Simulation summary

compound & symmetry & case & theory & remark & result \\
\hline
tantalum vacancy in amorphous Ta$_{39}$Al$_{14}$N$_{47}$ & - & site-averaged & RPBE on r²SCAN geometries & not checked against measurements; a learned potential made the glass; sites were chosen for an easy hop of the host's atom & energy of formation with respect to bulk Ta 2.17 eV \\
bare (100) face of TiN & - & reaction HfI4 → HfI3* + I*, supercell area of 1.16 nm² & rev-vdW-DF2//r²SCAN+rVV10 & not checked against measurements & energy of the adsorbed products relative to the separated reactants -2.40 eV \\
(OH + H)/Si(100)-(2×1) (one pair per dimer, all OH on one side of the row) & - & Hf atom (bonded to 4 I, and to O of the surface) of intact adsorbed HfI4, surface coverage 0.85 nm⁻² & r²SCAN on r²SCAN+rVV10 geometries & less sure, as electrons probably drifted into a level that the hole pulls down & Q$_{Bader}$ of Hf (final state, incl. core-hole charge) 1.84 e; Bader electrons gained by the adsorbate upon core-hole creation (overestimates the charge transfer) 0.22 \\
quartz (SiO$_2$) & No. 154 & complex formed by a carbon-on-oxygen substitution and interstitial hydrogen, net magnetization 1 μB (q = 0), 0 μB (q = -1) & DFT-HSE06 & such values missed their lab check & E(q = 0, R$_{eq}$ of q = -1) − E(q = 0, R$_{eq}$ of q = 0) 1.18 eV; Huang–Rhys factor S for relaxation in charge state 0 from the geometry of charge state -1 20; effective harmonic phonon energy of the q = 0 potential energy curve in the 0/-1 configuration coordinate diagram 50 meV; E(q = -1, R$_{eq}$ of q = 0) − E(q = -1, R$_{eq}$ of q = -1) 1.17 eV; Huang–Rhys factor S for relaxation in charge state -1 from the geometry of charge state 0 19; effective harmonic phonon energy of the q = -1 potential energy curve in the 0/-1 configuration coordinate diagram 52 meV \\
(1 0 0)//(0 1 0) asymmetric boundary (90°) in MnP-structured NiSi & - & - & RPBE & not checked against measurements & GB energy 0.95 J m-2 \\
amorphous InGaZnO4 of low density (5.53 g/cm³) & - & In atom (bonded to 6 O at 2.03 to 2.42 Å), defect-free, quenched sample 4 & LAK on r²SCAN geometries & such values missed their lab check, which had only other elements; a learned potential made the glass & C_Q (e²qQ/h) of ¹¹⁵In -191 MHz \\
amorphous In-Zn oxide (In:Zn = 1:2) & - & O atom (bonded to 3 In and 1 Zn at 2.05 to 2.20 Å), defect-free, quenched sample 2 & DFT-r2SCAN & such values missed their lab check; a learned potential made the glass & ¹⁷O NMR quadrupolar coupling parameter C_Q 2.23 MHz; EFG asymmetry parameter η 0.77 \\
the gas-phase dissociative ionization e⁻ + C2H2 → C2H⁺ + H + 2 e⁻ & - & parent molecule: acetylene & ωB97M-V//ωB97X-D3(BJ) & - & thermochemical threshold at 0 K 17.25 eV \\
bare (110) face of RuAl & - & Ge atom (in GeH2; bonded to 2 H, and to 2 Ru of the surface) of reacted GeH4 (split into GeH2 (on Ru) and 2 × H (on Ru)), surface coverage 1.00 nm⁻² & PBEsol ΔSCF on r²SCAN+rVV10 geometries & not checked against measurements; a 3p hole stands in for the 3d one; other products may be lower & Ge 3d5/2 BE shift from Ge with 4 bonded H neighbors in GeH$_4$ vapor (WF of the adsorbate-free surface added) -3.44 eV \\
In-Ga-O in the amorphous phase (In:Ga at. ratio 3:1) & - & In atom (bonded to 6 O; 3.78 Å from the defect) at an O vacancy (charge +2; the missing O was bonded to 2 In and 2 Ga; nearest metals In at 2.2 Å, Ga at 2.4 Å, In at 2.5 Å, Ga at 2.6 Å and Ga at 3.4 Å) & DFT-r2SCAN & such values missed their lab check, which had only other elements; a learned potential made the glass; includes a lasting rearrangement of the glass & C_Q (e²qQ/h) of ¹¹⁵In 167 MHz; EFG asymmetry parameter η 0.61 \\
pre-reaction complex in the gas-phase reaction of WCl$_5$ with Si(OCH$_3$)(OSiH$_3$)$_3$ to give W(OSi(OSiH$_3$)$_3$)Cl$_4$ and CH$_3$Cl & - & doublet; second reactant: a molecular model of a methoxy group; surface modeled: silica & PW6B95-D3(BJ)//ωB97X-D3(BJ) & not checked against measurements; strong spin-orbit coupling is left out & H − H(separated reactants) at 298 K -84.8 kJ/mol \\
Si-Si scission by HF$_2$⁻(aq) (Si model cluster: Si(SiH$_3$)$_2$(OH)-SiH$_3$) & - & 1 further explicit water, etchant at 1 mol/L, associative path & ωB97M-V/SMD//B3LYP-D4 & this method missed its lab check; with so few waters the separated reactants lie too high, so the etchant seems too reactive & complexation free energy at 25 °C (reactant complex minus separated reactants) 15.8 kJ/mol; Gibbs free energy change at 25 °C from the separated reactants to transition state 1 (Si-F bond-forming step) 50.5 kJ/mol; free energy of intermediate 1 (adduct) at 25 °C with respect to the separated reactants 31.0 kJ/mol; Gibbs free energy of the second intermediate (bond cleaved, new group on the central atom) relative to the separated reactants at 25 °C 60.6 kJ/mol; Gibbs free energy of the product complex relative to the separated reactants at 25 °C -101.6 kJ/mol \\